Computed values

MnGa5 (I4/mcm), point defect Zn_Ga (9-fold site), 1 in 20 / DFT-PBEsol / substitution energy E_sub: 0.36 eV
Hf3Co2NiSi3 (P3m1), (11-20) surface, 3.9 Å film / r2SCAN+rVV10 / work function φ: 3.53 eV
Pd5SnSe2, point defect Ni_Pd (10-fold site) in a sheet, 1 in 20 / r2SCAN+rVV10 / substitution energy E_sub: 0.22 eV
BaMgAg2In2 (P-3m1), point defect Pb_In, 25% Pb / M06-SX / electronic density of states near the Fermi level (within about 0.4 eV): 0.347 states/eV per atom
V5Ge (Cmmm), (010) surface, 12.2 Å film / DFT-HSE06 (remark: doubtful: it includes the strain energy of another functional's geometry) / surface energy γ: 3.27 J/m^2
TiCuB (Cmcm), (001) surface, 4.5 Å film / DFT-PBEsol / work function φ: 4.22 eV
NaNiO2 (Pmmn) / r2SCAN+rVV10 (remark: doubtful: a missing or small moment may come from starting with too little spin, or none) / formation energy: -1.38 eV/atom
Ir5Rh4 (I4/mmm), (100) surface, 16.1 Å film / DFT-HSE06 / theoretical electronic band gap: 0.00 eV
MoPt2SiGe2 (Pmc2_1) / DFT-PBEsol / formation energy: -0.52 eV/atom
ZnW2Cu12 (C2/m) / DFT-r2SCAN / formation energy: 0.15 eV/atom
CaAg6In6 (C2/m) / optB88-vdW / electronic density of states near the Fermi level (within about 0.4 eV): 0.344 states/eV per atom
tetragonal MoO2(110) surface, 9.8 Å film / DFT-r2SCAN / net magnetization: 0.67 Bohr magnetons per atom
TiV5Sb2 (P-4m2) / MGGAC / electronic density of states near the Fermi level (within about 0.4 eV): 0.962 states/eV per atom
AuInBi (P6_3mc) / DFT-r2SCAN / formation energy: -0.08 eV/atom
Ba2AgZn3In4 (P-4m2), neutral point defect H_i, 30-atom cell / DFT-HSE06 / electronic density of states near the Fermi level (within about 0.4 eV): 0.422 states/eV per atom
Ba2SnBiO6 (Fm-3m), Pb substituting for Bi, 1 in 4 / MS-PBEl (remark: doubtful: it includes the strain energy of another functional's geometry) / substitution energy E_sub: 0.40 eV